First-principles data

LuY₂LaO₆ in Cm, monoclinic, (100) biaxial strain, ε = +1.5% / DFT-PBE / largest O–ligand distance in the first coordination shell 2.556 angstrom / relative change in the (100) interplanar spacing -1.626 %
ordered Zr₀.₂₅Ti₀.₇₅O₂ in Cm, monoclinic, pressure: 10 GPa / DFT-PBE / largest O–ligand distance in the first coordination shell 2.143 angstrom / volumetric strain -5.296 %
P₂TeO₈ in Pnnm, orthorhombic, (001) biaxial strain, ε = +3% / DFT-PBE / largest O–ligand distance in the first coordination shell 1.617 angstrom / relative change in the (001) interplanar spacing -1.150 %
Pb₂SbVO₆ in Amm2, orthorhombic, -1% strain applied along the [010] axis / DFT-PBEsol / largest O–ligand distance in the first coordination shell 2.067 angstrom / mean lateral strain ε_lat 0.268 %
Cd2Mn3O8 in C2/m, +1.5% biaxial strain in the (010) plane / DFT (LDA) / largest O–ligand distance in the first coordination shell 1.951 angstrom / relative change in the (010) interplanar spacing -1.103 %
Mn₃LiKO₆ in C2, monoclinic, pressure: 12 GPa / DFT-PBEsol / largest O–ligand distance in the first coordination shell 2.103 angstrom / volumetric strain -11.26 %
PbSrSiGeO₆ in Pmmm, orthorhombic, (001) biaxial strain, ε = +1.5% / DFT-PBEsol / largest O–ligand distance in the first coordination shell 1.938 angstrom / relative change in the (001) interplanar spacing -0.674 %
SiCO₄ in Cmmm, orthorhombic, pressure: 2 GPa / PBE+D3(BJ) / largest O–ligand distance in the first coordination shell 1.670 angstrom / volumetric strain -2.914 %